Computed values

| formula | space group | functional | result |
|---|---|---|---|
| Sr2IrO3 | Immm | r2SCAN meta-GGA | principal component of the electric field gradient at the iridium site -7.64 ×10²¹ V/m²; electric field gradient asymmetry η at the iridium nucleus 0.06 |
| MnTiVSe2S2 | Cm | r2SCAN meta-GGA | Weiss constant θ -254 K |